DFT (r2SCAN) gives tetragonal GaInAg2Se4 in I-4 a max. principal κ_L (300 K, BTE, r2SCAN) of 0.69 W/m-K.

Boltzmann equation in the hybrid HSE06 predicts that Ca5VO6 in C2/m has a mean relative phonon linewidth at room temperature (HSE06) of 1.4 %.

DFT (r2SCAN) predicts that triclinic Nb3Li3TeO12 in P1 has a high-frequency dielectric constant ε_∞ of 4.83, a lowest zone-center optical phonon frequency of 93 1/cm, a highest zone-centre vibrational frequency including the LO shift of 914 1/cm, a frequency of the softest polar mode of 102 1/cm and a static birefringence of 1.06.

Boltzmann equation in r²SCAN predicts that hexagonal Zn2Ba2Sb2O in P6_3/mmc has an off-diagonal share of the lattice thermal conductivity at room temperature from r2SCAN Boltzmann transport of 4.59 %, a κ_L,max/κ_L,min (r2SCAN, 300 K) of 1.37, a minimum over directions of the r2SCAN lattice thermal conductivity (LTC) at room temperature of 2.32 W/m-K, a mean relative phonon linewidth at room temperature (r2SCAN) of 1.7 % and a mean κ_lat at room temperature obtained by solving the phonon Boltzmann equation with r2SCAN force constants of 2.90 W/m-K.